trigonal GaIn2TeSe2 (space group P3m1) (-0.8% strain applied along the [11-20] axis) was studied in r²SCAN+D3(BJ), where its energy relative to the unstrained cell equals 0.381 meV/atom and its uniaxial stress, positive in tension equals -0.513 GPa.

tetragonal Al2Ga4P3As3 (space group P-4m2) (+4.5% strain applied along the [100] axis) was studied in PET-OMat-S (machine-learned potential), where its energy relative to the unstrained cell equals 14.45 meV/atom and its uniaxial stress, positive in tension equals 4.560 GPa.

Within DFT-PBEsol, trigonal CuLaS2 (space group P3m1) (strained +1.5% in shear between [0001] and [1-100]) is found to have an energy relative to the unstrained cell of 0.326 meV/atom and a shear stress of 0.323 GPa.

Within SevenNet-0 (machine-learned potential), tetragonal Al2ScN3 (space group I-4m2) (uniaxial strain ∥ [001]: +2%, transverse dimensions constant) is found to have an energy relative to the unstrained cell of 3.556 meV/atom and a uniaxial stress, positive in tension of 4.793 GPa.

Within PET-OMat-S (machine-learned potential), monoclinic SnPb2MgS4 (space group P2/m) (+2.4% strain applied along the [100] axis) is found to have an energy relative to the unstrained cell of 2.503 meV/atom and a uniaxial stress, positive in tension of 1.401 GPa.

Within DFT-PBEsol, trigonal GaAl2In3Sb6 (space group P31m) ((0001) plane strained biaxially by +1.5%) is found to have an energy relative to the unstrained cell of 4.383 meV/atom and a mean in-plane stress, positive in tension of 1.440 GPa.

monoclinic Sn2Ge2S3Se (space group Cm) ((001) plane strained biaxially by +2%) was studied in DFT (r2SCAN) (remark: doubtful: it relaxed to a cell whose proportions differ from the given one's by over 8%), where its energy relative to the unstrained cell equals 2.665 meV/atom and its mean in-plane stress, positive in tension equals 0.837 GPa.

Within PET-OMat-S (machine-learned potential), tetragonal ZnNbSc2 (space group P4/mmm) ((100) plane strained biaxially by -2.4%) is found to have an energy relative to the unstrained cell of 10.35 meV/atom and a mean in-plane stress, positive in tension of -3.467 GPa.

wurtzite zinc telluride (-0.75% strain applied along the [11-20] axis) was studied in Stillinger-Weber (force field), where its energy relative to the unstrained cell equals 0.271 meV/atom and its uniaxial stress, positive in tension equals -0.408 GPa.

Within MS1, rhombohedral zinc silicon nitride (space group R3m) (strained +4.5% in shear between [1-100] and [0001]) is found to have an energy relative to the unstrained cell of 5.050 meV/atom and a shear stress of 3.294 GPa.

BeZnSeTe (space group R3m) (+4.5% uniaxial strain along [1-100], other dimensions held) was studied in MACE-MPA-0 (machine-learned potential), where its energy relative to the unstrained cell equals 15.59 meV/atom and its uniaxial stress, positive in tension equals 4.592 GPa.

Within Stillinger-Weber (force field), orthorhombic Zn3Cd2S3Se2 (space group Imm2) ((010) plane strained biaxially by +3%) is found to have an energy relative to the unstrained cell of 16.41 meV/atom and a mean in-plane stress, positive in tension of 3.732 GPa.

Within DFT-PBEsol, rhombohedral Al2ScCNO (space group R-3m) (uniaxial strain ∥ [11-20]: +3%, transverse dimensions constant) is found to have an energy relative to the unstrained cell of 11.09 meV/atom and a uniaxial stress, positive in tension of 10.41 GPa.

Within BLYP, Na2Pd3O4 (space group Immm) (+2% uniaxial strain along [001]) is found to have an energy relative to the unstrained cell of 1.294 meV/atom and a uniaxial stress, positive in tension of 1.776 GPa.

tetragonal Zn3BeTe4 (space group I-42m) ((001) plane strained biaxially by +2%) was studied in PET-OMAD-S+D3(BJ) (machine-learned potential), where its energy relative to the unstrained cell equals 4.514 meV/atom and its mean in-plane stress, positive in tension equals 1.377 GPa.

trigonal zinc sulfide (space group P3m1) ((10-10) in-plane biaxial strain of +2%, no out-of-plane cell relaxation) was studied in DFT (r2SCAN), where its energy relative to the unstrained cell equals 8.641 meV/atom and its mean in-plane stress, positive in tension equals 3.385 GPa.